DFT results

KTaO3 (Ima2, orthorhombic), compare: structure by PBE against the same structure → energy in PBE above the lower structure in its try's report 39 meV per atom